DFT results

Compound & Symmetry & Case & Method & Remark & Result \\
\hline
Ti2In2N & R-3m & - & PBEsol & - & density of states within about 0.4 eV of the Fermi level 0.522 states/eV per atom \\
tetragonal GeP & I4mm & - & WC & - & density of states within about 0.4 eV of the Fermi level 0.216 states/eV per atom \\
TaCo4Cu & F-43m & - & SCAN & - & density of states within about 0.4 eV of the Fermi level 0.915 states/eV per atom; spin polarisation near the Fermi level -48.88 %; largest spin moment on one atom 1.632 μB \\
Ni3Si & Pm-3m & - & SCAN+rVV10 & - & density of states within about 0.4 eV of the Fermi level 0.587 states/eV per atom \\
HfMn2Co2Zn & P-4m2 & (2+2) SL & PBEsol+SOC & - & density of states within about 0.4 eV of the Fermi level 1.118 states/eV per atom; largest spin moment on one atom 1.124 μB; largest orbital moment on one atom, in size 0.060 μB \\
TaTiCo2Pt2Al2 & Pmm2 & (1+1) SL & r2SCAN & - & density of states within about 0.4 eV of the Fermi level 0.713 states/eV per atom \\
HfScRu & Pmmm & 1 + 1 superlattice & r2SCAN & - & density of states within about 0.4 eV of the Fermi level 0.756 states/eV per atom \\
Co2CuSn & Amm2 & - & vdW-DF-cx & - & density of states within about 0.4 eV of the Fermi level 1.187 states/eV per atom; spin polarisation near the Fermi level -36.19 %; largest spin moment on one atom 0.984 μB \\
Sc2Ir4SnGe & P4/mmm & (1+1) SL & WC & - & density of states within about 0.4 eV of the Fermi level 0.258 states/eV per atom \\
AlTe & Fm-3m & - & HSE06 & - & density of states within about 0.4 eV of the Fermi level 0.388 states/eV per atom \\
HfZrNb2 & Cmm2 & - & optB86b-vdW & - & density of states within about 0.4 eV of the Fermi level 1.478 states/eV per atom \\
BaMg2AuCd & I4mm & - & LDA & - & density of states within about 0.4 eV of the Fermi level 0.647 states/eV per atom \\
TiRhCu4 & F-43m & - & SOGGA & doubtful: the average over energy may be far from the value at the Fermi level itself, and can even change the other way & density of states within about 0.4 eV of the Fermi level 0.633 states/eV per atom \\
Mg5Cd5Y2 & Pmmm & (1+1) SL & PBEsol & - & density of states within about 0.4 eV of the Fermi level 0.516 states/eV per atom \\
In4HgSeTeS & P2/m & (1+1) SL & HSE06 & - & density of states within about 0.4 eV of the Fermi level 0.284 states/eV per atom \\
Gd2MoO2 & I4/mmm & - & PBEsol+SOC & - & density of states within about 0.4 eV of the Fermi level 0.721 states/eV per atom; largest spin moment on one atom 6.761 μB; largest orbital moment on one atom, in size 0.031 μB \\
Hf3Zr3MnInBi & P3 & (2+2) SL & PBEsol & - & density of states within about 0.4 eV of the Fermi level 0.994 states/eV per atom \\
CdSe & Fm-3m & - & PBEsol & - & density of states within about 0.4 eV of the Fermi level 0.331 states/eV per atom \\
AlInSe2 & P4/mmm & (1+1) SL & MS-B86bl & - & density of states within about 0.4 eV of the Fermi level 0.432 states/eV per atom \\
Y5B & R-3m & - & r2SCAN & - & density of states within about 0.4 eV of the Fermi level 1.460 states/eV per atom \\
AgCuCoSn & Pmmm & - & HSE06 & - & density of states within about 0.4 eV of the Fermi level 0.400 states/eV per atom \\
Au2Zn3Cu3 & Pmmm & 1 + 1 superlattice & PBEsol+D3 & - & density of states within about 0.4 eV of the Fermi level 0.284 states/eV per atom \\
Hf2ZrScNb4 & Cmm2 & (2+2) SL & HSE06 & - & density of states within about 0.4 eV of the Fermi level 1.100 states/eV per atom \\
VMnCr & Cmme & (2+2) SL & r2SCAN & - & density of states within about 0.4 eV of the Fermi level 0.801 states/eV per atom \\
YNi2B2C & I4/mmm & - & PBEsol & - & density of states within about 0.4 eV of the Fermi level 0.417 states/eV per atom \\
CoPdSi2 & P21/m & (1+1) SL & AM05 & - & density of states within about 0.4 eV of the Fermi level 0.320 states/eV per atom \\
V4MnCrAl2 & P-4m2 & (1+1) SL & r2SCAN & - & density of states within about 0.4 eV of the Fermi level 1.073 states/eV per atom \\
EuZnSi & P63/mmc & - & PBEsol & - & density of states within about 0.4 eV of the Fermi level 2.385 states/eV per atom; spin polarisation near the Fermi level 90.85 %; largest spin moment on one atom 6.507 μB \\
CoInSn & P4/mbm & (1+1) SL & r2SCAN & - & density of states within about 0.4 eV of the Fermi level 0.632 states/eV per atom; shear modulus (Hill average) 52.89 GPa; Young's modulus (Hill average) 134.5 GPa; Poisson's ratio (Hill average) 0.271; longitudinal speed of sound in a polycrystal 4.380 km/s; transverse speed of sound in a polycrystal 2.455 km/s \\
ZrSe & Cmcm & - & r2SCAN & - & density of states within about 0.4 eV of the Fermi level 0.378 states/eV per atom \\
Ca2PtRhSi2 & P-4m2 & (1+1) SL & SG4 & - & density of states within about 0.4 eV of the Fermi level 0.522 states/eV per atom \\
Ti3GeN & Cmcm & - & HISS+SOC & - & density of states within about 0.4 eV of the Fermi level 0.385 states/eV per atom \\